First-principles data

We ran PBE0-D3(BJ) on r2SCAN+rVV10 geometries on the reaction Ge-Ge + CH3OH → Ge-OCH3 + H-Ge of one molecule with one Ge-Ge bond in amorphous-phase GeSe (at one 2.52 Å bond picked for a low transition state and for a low product, with the attacked Ge bonded to 3 Se and 1 Ge, and the leaving Ge to 2 Se and 2 Ge at angles of 96°, 102° and 140° to the bond) (remark: not checked against measurements; a learned potential made the glass) and found that its energy of the molecule beside the bond before it reacts (relative to the free gas and the empty glass) is -0.07 eV. When Hf0.75Zr0.25O2:Ti (6.25 cat%) in the monoclinic P21/c phase (stress-free, one quasi-random Hf23Zr7Ti2O64 cell) is calculated with DFT-PBEsol (remark: not checked against measurements), the mean optical permittivity is 5.17. We ran HISS on the Au–Bi complex (Au_Si–Bi_Si) in diamond cubic Si (net spin 3 μB at charge +1 and 2 μB at charge 0, in a metastable form at charge 0) (remark: the spin is unsure; such values missed their lab check) and found that its vertical emission energy if radiative (electron capture at charge +1) is 0.94 eV, its vertical photoionization energy (electron release from charge 0) is 1.14 eV, its vertical emission energy if radiative (hole capture at charge 0) is 0.28 eV and its vertical photoionization energy (hole release from charge +1) is 0.48 eV. We ran DD-PBE0 on HSE06 geometries on the Ti–Zr complex (Ti_Hf–Zr_Hf) in orthorhombic HfO2 (Pca2_1) (charge -2, spin 1, about C1 symmetry, nucleus: O with 1 Zr at 2.04 Å and 2 Hf at 2.10 to 2.14 Å, 3.56 Å from the atom with the most spin) (remark: the electron may be partly the host's own) and found that its isotropic ¹⁷O hyperfine coupling a is -2.76 MHz, its axial ¹⁷O hyperfine coupling b (A∥ = a + 2b) is -0.64 MHz, its quadrupole coupling eQVzz/h of ¹⁷O is 1.39 MHz and its net spin on the atom (in its Voronoi cell) is 0.013 electrons. We ran r2SCAN+rVV10 on the band of the symmetric C-H stretch of CH3 bonded to C (one mode per cell) at the reacting site before the step O-Ru(EtCp)* + N2H4 → O-Ru(NHNH2)* + EtCpH (earlier: Ru(EtCp)(dmpd) binds at O-H and loses dmpd as Hdmpd; dmpd = 2,4-dimethylpentadienyl) on OH-terminated α-cristobalite SiO2(101) with 4.9 single Si-OH groups per nm² (1.6 nm² cell) (remark: not checked against measurements) and found that its infrared intensity (per cell, field normal to the surface) is 1.4 km/mol. We ran B2GP-PLYP-D3(BJ)//ωB97X-D3(BJ) on the gas-phase dissociative ionization e⁻ + PMe2(tBu) → PMe(tBu) + CH3⁺ + 2 e⁻ (remark: not checked against measurements) and found that its thermochemical threshold energy at 0 K is 12.80 eV. We ran harmonic transition-state theory on r2SCAN+rVV10//rev-vdW-DF2 on the reaction Rh(cod)(Cp)* → Rh(cod)* + (Cp)* on Rh(211) precovered with 11.2 H per nm² (1.78 nm² cell, cod: 1,5-cyclooctadiene) (remark: the same calculation in rev-vdW-DF2 missed its lab check on clean surfaces' barriers; the barrier may be too high, as the path starts above the reactants' lowest state; the slab's lower magnetic state isn't used; may be too fast, as any rise to the separated fragments isn't counted) and found that its log10 of the reaction probability per collision from the gas (300 °C, if the layer doesn't block it) is 0.0. When Mg/Hf co-doped zinc-blende Al0.67Sc0.33N (4.17% Mg and 4.17% Hf, as fractions of cation sites) (stress-free, one quasi-random Al28Sc16Hf2Mg2N48 cell) is calculated with DFT-PBEsol (remark: not checked against measurements), the lattice constant a is 4.568 Å. When the reaction Ru(tmm)(CO)3* → Ru(CO)3* + tmm* on Al-terminated RuAl(100) precovered with 5.0 C2H5 per nm² (1.61 nm² cell, tmm: trimethylenemethane) is calculated with harmonic transition-state theory on rev-vdW-DF2 (remark: this method missed its lab check on clean surfaces' barriers; DFT didn't follow the whole path; may be too fast, as any rise to the separated fragments isn't counted), the log10 of the forward rate constant in s⁻¹ (200 °C) is -7.2, the log10 of the forward rate constant in s⁻¹ (300 °C) is -4.1, the log10 of the forward rate constant in s⁻¹ (400 °C) is -2.0 and the log10 of the reaction probability per collision from the gas (300 °C, if the layer doesn't block it) is -18.4. We ran harmonic transition-state theory on r2SCAN+rVV10//rev-vdW-DF2 on H2* → 2 H* on aluminum/rhodium-terminated RhAl(110) precovered with 4.9 iodine atoms per square nanometre (1.01 nm² cell) (remark: the same calculation in rev-vdW-DF2 missed its lab check on clean surfaces' barriers) and found that its log10 of the forward rate constant in s⁻¹ (200 °C) is 13.0, its log10 of the forward rate constant in s⁻¹ (300 °C) is 13.1, its log10 of the forward rate constant in s⁻¹ (400 °C) is 13.1, its log10 of the backward rate constant in s⁻¹ (300 °C, per site at unit coverages) is 7.3 and its log10 of the reaction probability per collision from the gas (300 °C, if the layer doesn't block it) is -0.2. We ran TASK on r2SCAN geometries on InGaZnO4 (R3m) with Ti on 4% of the Zn sites (4.9×10²⁰ cm⁻³) (crystal with Ga and Zn in separate layers, periodic array of neutral dopants, at the undoped r2SCAN lattice, no spin-orbit coupling) (remark: the same calculation in HSE06 missed its lab check) and found that its optical effective mass along c (undoped host with as many electrons in rigid bands) is 0.444 m_e and its optical effective mass perpendicular to c (undoped host with as many electrons in rigid bands) is 0.415 m_e. When the reaction Hf* + 4 F* + 3 Si(CH3)3(OCH3)(g) → HfF(OCH3)3(g) + 3 SiF(CH3)3(g) at the added Hf atom (originally bonded to 6 F) on HfF4(100) carrying one additional HfF4 formula unit (1.52 nm² cell) is calculated with HSE06-D3(BJ)//r2SCAN+rVV10 (remark: r2SCAN+rVV10 missed its lab check on which materials etch), the overall reaction energy per atom removed is 1.35 eV.